Simulation summary

Formula  System  Functional  Remark  Result
monoclinic Ga2O3  tin–zinc defect pair (Sn_Ga–Zn_Ga), charge +1, spin 1/2, on the Ga site with 4 O at a mean 1.84 Å and the Ga site with 6 O at a mean 2.00 Å, about Cs symmetry, nucleus: Zn with 4 O at 1.87 to 2.02 Å, part of the defect, 2.02 Å from the atom with the most spin  HSE06  the isotropic part lacks core polarization  isotropic part of the zinc-67 hyperfine coupling -20.6 MHz; Zn-67 anisotropic HFCC A_dip (A∥ = A_iso + 2A_dip) 3.17 MHz
otherwise clean GaN(10-10)  reaction SiH3* → SiH2* + H* (decomposition of an adsorbed fragment; the group's H moves to a surface Ga atom that is three or more bonds from its site, and its Si atom bonds to a surface N atom that is two bonds from its site) at two bonded surface atoms (Ga-H and N-SiH3), 1.32 nm² cell  HSE06-D3(BJ)//r²SCAN+rVV10  r2SCAN+rVV10 missed its lab check on barriers  barrier height 1.36 eV; reverse barrier 0.73 eV
3C-SiC  copper dopant on a silicon site (Cu_Si), 3C polytype, charge 0, spin 3/2, about Td symmetry, nucleus: Si with 4 C at 1.88 to 1.89 Å, 6.17 Å from the atom with the most spin, mean of 12 alike  PBEsol on HSE06 geometries  -  spin density integrated over the atom's Voronoi cell 0.004 electrons
Rh-doped ferromagnetic Ni(100) (one Ni site substituted, 5.2 Å below the surface)  -  rev-vdW-DF2  -  height of Rh relative to the top atomic plane of the clean surface -5.17 Å; off-centre displacement of the rhodium atom 0.03 Å; d_min(Rh–Ni) 2.49 Å; Bader effective charge of Rh -0.24 e; slab magnetic moment change 0.3 μ_B; maximum host-atom displacement 0.07 Å
β-Si3N4(0001) with 6.0 NH2/nm² and 6.0 NH/nm²  band of the wag of NH2 bonded to Si (mixed with the bend of NH bonded to two Si; one mode per cell) at the reacting site after the step Ru(dmbd)(CO)3 → Ru(dmbd)(CO)2* + CO (dmbd = 2,3-dimethylbutadiene), cell area 1.5 nm²  PBEsol  not checked against measurements; the product may have lower forms; less sure, as it couples to atoms that were held  IR intensity per cell with the field normal to the surface 2.4 km/mol
gaseous SnS  name: tin monosulfide  G0W0@ωB97X-D3(BJ)//ωB97X-D3(BJ)  not checked against measurements  binding energy of occupied level 2, counted from the highest, with levels of like energy grouped 14.1 eV; binding energy of occupied level 3, counted from the highest, with levels of like energy grouped 20.4 eV
ruthenocene adsorbed on clean InAs(110)  associative (non-dissociative) adsorption at 0.64 nm⁻²  HSE06-D3//r²SCAN+rVV10  the same calculation in r2SCAN+rVV10 missed its lab check  ΔE_ads (negative means binding) -0.90 eV
corundum (Al2O3)  interstitial tantalum atom (Ta_i), N↑ − N↓ equivalent to 0 μB at q = +3 and 1 μB at q = +2, higher-lying local minimum at q = +2  HSE06  one charge is never the lowest (negative U); it has rearranged away from the named sites  charge-state transition level (3+/2+) referenced to the VBM 5.41 eV; charge-state transition level (3+/2+) under the CBM 2.70 eV